Computed values

The Ga-Ga pair (Ga_Zr–Ga_Zr) in baddeleyite (ZrO2) (-1 charge state, S = 1/2, symmetry close to C1) was studied in HSE06 (remark: this charge is never the stable one), where its combined contribution of all gallium atoms to the net spin magnetisation equals -0.01 electrons, its combined contribution of all oxygen atoms to the net spin magnetisation equals 1.02 electrons and its combined contribution of all zirconium atoms to the net spin magnetisation equals -0.01 electrons. The vacancy-W pair (V_In–W_In) in monoclinic InGaZnO4 in P2/m, no. 10 (Ga and Zn arranged in rows, -1 charge state, total spin 1/2, on two In sites, one bonded to 6 O at 2.19 Å on average, the other to 6 O at 2.19 Å on average, near-C1 symmetry) was studied in DD-PBE0 on HSE06 geometries (remark: sensitive to the k-mesh), where its combined contribution of all gallium atoms to the net spin magnetisation equals 0.01 electrons, its combined contribution of all indium atoms to the net spin magnetisation equals 0.04 electrons, its combined contribution of all oxygen atoms to the net spin magnetisation equals 0.19 electrons, its combined contribution of all tungsten atoms to the net spin magnetisation equals 0.76 electrons and its combined contribution of all zinc atoms to the net spin magnetisation equals 0.00 electrons. Within r2SCAN on HSE06 geometries, interstitial Rh in wurtzite GaN in P63mc (charge 0, spin 1/2, about C1 symmetry) is found to have a combined contribution of all gallium atoms to the net spin magnetisation of 0.03 electrons, a combined contribution of all nitrogen atoms to the net spin magnetisation of 0.41 electrons and a combined contribution of all rhodium atoms to the net spin magnetisation of 0.56 electrons. Within DD-PBE0 on HSE06 geometries, the vacancy-Ti pair (V_Ga–Ti_Ga) in monoclinic Ga2O3 (charge state +1, total spin 1/2, Ga sites with CN = 4 (avg. Ga–O 1.84 Å) and CN = 4 (avg. 1.84 Å), point group ≈ C2) (remark: the ground state is unsure; may be spin-contaminated) is found to have a combined contribution of all gallium atoms to the net spin magnetisation of -0.01 electrons, a combined contribution of all oxygen atoms to the net spin magnetisation of 0.98 electrons and a combined contribution of all titanium atoms to the net spin magnetisation of 0.03 electrons.